[r2SCAN ΔSCF on HSE06 geometries] amorphous In2O3 with an amorphous HfO2 overlayer, added F atom (bonded to 1 In at 2.21 Å and 2 Hf at 2.28 to 2.35 Å; 2.3 Å into the amorphous HfO2 from the interface) at an O vacancy with added F (charge +1; 2.3 Å into the amorphous HfO2 from the interface) in a stack (remark: atoms' shifts narrowly missed their lab check; one small model of the interface): F 1s BE vs. amorphous In2O3 VBM (calibrated to one measured line) = 683.45 eV
[PBEsol ΔSCF on r2SCAN+rVV10 geometries] clean (-111) face of HfO2 in the monoclinic phase, F atom (in F4Ta; bonded to Ta, and to Hf of the surface; F-Ta 2.00 Å, F-surface Hf 2.20 Å) of reacted TaF5 (split into F4Ta (on Hf and O) and F (on Hf)), θ = 0.76 nm⁻² (remark: its lab check passed, but had no case like this; other products may be lower): F 1s BE (vs. E_vac of the adsorbate-free surface, one-point calibration to experiment) = 690.70 eV
[RPBE ΔSCF on r2SCAN+rVV10 geometries] bare NiSi(010), in the setting Pnma, whose b is the shortest axis, F atom (bonded to Si of the surface) of reacted TaF5 (split into F4Ta (on Si) and F (on Si)), coverage 0.89 per nm² (remark: its lab check passed, but had no case like this; the thin slab distorts; the surface is metastable, as it has a lower form; other products may be lower): F 1s core-level binding energy relative to EF (calibrated against one experimental peak) = 685.05 eV
[r2SCAN ΔSCF on r2SCAN+rVV10 geometries] bare β-Si3N4(0001), F atom (bonded to Si of the surface; F-surface Si 1.57 Å) of the adsorbed product of the step WF5* → WF4* + F* (earlier: WF6 dissociates at its bond to F), coverage 0.67 per nm² (remark: its lab check passed, but had no case like this; the surface is metastable, as it has a lower form; the product may have lower forms): F 1s BE (vs. E_vac of the adsorbate-free surface, one-point calibration to experiment) = 690.85 eV
[HSE06 ΔSCF on r2SCAN+rVV10 geometries] F-terminated Si(100)-(2×1) (one F per dimer atom), surface F atom (bonded to Si, and to Zr of the adsorbate; 0.1 Å above the adsorbate-free surface's top heavy atom) beside intact adsorbed Zr(NMe2)4, θ = 0.85 nm⁻² (remark: its lab check passed, but had no case like this; at best metastable, as a reacted form is lower): F 1s BE (vs. E_vac of the adsorbate-free surface, one-point calibration to experiment) = 690.49 eV
[PBEsol ΔSCF on r2SCAN+rVV10 geometries] bare bixbyite In2O3(111), F atom (bonded to 2 In of the surface) of reacted HF (split into F (on In) and H (on O)), coverage 0.56 per nm² (remark: its lab check passed, but had no case like this; other products may be lower): F 1s BE (vs. E_vac of the adsorbate-free surface, one-point calibration to experiment) = 688.69 eV
[r2SCAN ΔSCF on r2SCAN+rVV10 geometries] clean (-111) face of ZrO2 in the monoclinic phase, F atom (bonded to Zr of the surface) of the adsorbed product of the step WF5* → WF4* + F* (earlier: WF6 dissociates at its bond to F), θ = 0.75 nm⁻² (remark: its lab check passed, but had no case like this; the product may have lower forms): F 1s BE (vs. E_vac of the adsorbate-free surface, one-point calibration to experiment) = 688.74 eV
[PBEsol ΔSCF on r2SCAN+rVV10 geometries] hydroxylated hexagonal La2O3(0001) surface at a coverage of 10.0 OH nm⁻², F atom (bonded to Mo; accepting an H bond from O; one of 4 alike) of intact adsorbed MoF6, θ = 0.83 nm⁻² (remark: its lab check passed, but had no case like this; one of several forms of this termination; the surface is metastable, as it has a lower form; a bond of the surface opens; a little less sure, as it converged slowly): F 1s BE (vs. E_vac of the adsorbate-free surface, one-point calibration to experiment) = 688.56 eV
[PBEsol ΔSCF on r2SCAN+rVV10 geometries] F-covered AlN(0001) (3 F per 4 topmost Al), surface F atom (bonded to Al; 0.1 Å below the adsorbate-free surface's top heavy atom; one of 4 alike) beside intact adsorbed PH3, θ = 1.00 nm⁻² (remark: its lab check passed, but had no case like this; the slab has an unscreened polarization field; the slab's own field lowers the top's lines by roughly 0.55 eV against the substrate's; a bond of the surface opens): F 1s BE (vs. E_vac of the adsorbate-free surface, one-point calibration to experiment) = 690.49 eV
[r2SCAN ΔSCF on r2SCAN+rVV10 geometries] wurtzite ZnO(10-10) bearing 11.9 F per nm² after fluorination, surface F atom (bonded to Zn; 2.4 Å below the adsorbate-free surface's top heavy atom) beside reacted SiCl4 (split into Cl3Si (on O) and Cl (on Zn)), θ = 0.75 nm⁻² (remark: its lab check passed, but had no case like this; the surface is metastable, as it has a lower form; other products may be lower): F 1s BE (vs. E_vac of the adsorbate-free surface, one-point calibration to experiment) = 690.90 eV
[HSE06 ΔSCF on r2SCAN+rVV10 geometries] bare anatase TiO2(101), F atom (in C4F6; bonded to C, and to Ti of the surface; F-C 1.38 Å, F-surface Ti 2.46 Å) of reacted hexafluorobutadiene (rearranged), coverage 0.86 per nm² (remark: its lab check passed, but had no case like this; other products may be lower): F 1s BE (vs. E_vac of the adsorbate-free surface, one-point calibration to experiment) = 693.50 eV
[HSE06 ΔSCF on r2SCAN+rVV10 geometries] bare MgO(100), F atom (in C4F5; bonded to C; F-C 1.37 Å) of reacted hexafluorobutadiene (split into C4F5 (on Mg and O) and F (on Mg)), coverage 0.71 per nm² (remark: its lab check passed, but had no case like this; other products may be lower): F 1s BE (vs. E_vac of the adsorbate-free surface, one-point calibration to experiment) = 691.24 eV
[r2SCAN ΔSCF on r2SCAN+rVV10 geometries] bare α-Al2O3(0001), F atom (bonded to S; F-S 1.54 Å) of intact adsorbed SF4, coverage 0.73 per nm² (remark: its lab check passed, but had no case like this; partly dissociated, with a bond stretched by over 18%; at best metastable, as a reacted form is lower; less sure, as electrons probably drifted into a level that the hole pulls down): F 1s BE (vs. E_vac of the adsorbate-free surface, one-point calibration to experiment) = 693.86 eV
[HSE06 ΔSCF] Al2O3-covered In0.5Ga0.5As(110), added F atom (bonded to 1 Al at 1.83 Å and 1 Ga at 2.02 Å with an angle of 147°; 0.3 Å into the amorphous Al2O3 from the interface) at a Ga dangling bond (backed by three As) with added F (charge 0; 0.6 Å into the In0.5Ga0.5As from the interface) in a stack (remark: atoms' shifts narrowly missed their lab check; one small model of the interface; the alloy is an ordered stand-in): F 1s core-level energy below the In0.5Ga0.5As valence band maximum, with one-point calibration to experiment = 685.17 eV
[HSE06 ΔSCF on r2SCAN+rVV10 geometries] amorphous SiO2 with 4.1 OH groups/nm², F atom (in F2Ge; bonded to Ge; one of 2 alike) of the adsorbed product of the step O-H* + O-GeF3* → (O)2GeF2* + HF (earlier: GeF4 binds at O-H and loses F as HF), θ = 0.69 nm⁻² (remark: its lab check passed, but had no case like this; one small patch, and a learned potential made the glass; the surface is metastable, as it has a lower form; the product may have lower forms): F 1s BE (vs. E_vac of the adsorbate-free surface, one-point calibration to experiment) = 692.78 eV
[HSE06 ΔSCF on r2SCAN+rVV10 geometries] bare Cu2O(111) surface, F atom (bonded to C; one of 6 alike) of intact adsorbed hexafluoroacetylacetone (enol), θ = 0.81 nm⁻² (remark: its lab check passed, but had no case like this; another termination may be more stable; the surface is metastable, as it has a lower form; includes a rearrangement of the slab; at best metastable, as a reacted form is lower; less sure, as electrons probably drifted into a level that the hole pulls down): F 1s BE (vs. E_vac of the adsorbate-free surface, one-point calibration to experiment) = 692.53 eV
[PBEsol ΔSCF on HSE06 geometries] Si0.5Ge0.5(001) channel strained to Si with HfO2/SiO2 as gate dielectric, added F atom (bonded to 1 Si at 1.61 Å; 1.0 Å into the amorphous SiO2 from the Si0.5Ge0.5/SiO2 interface at the channel's upper face) at a Si dangling bond (backed by two Si and one Ge) with added F (charge 0; 0.2 Å into the amorphous SiO2 from the Si0.5Ge0.5/SiO2 interface at the channel's upper face) in a stack (remark: atoms' shifts narrowly missed their lab check; one small model of the interface; the alloy is an ordered stand-in): F 1s core-level energy below the Si0.5Ge0.5 valence band maximum, with one-point calibration to experiment = 685.80 eV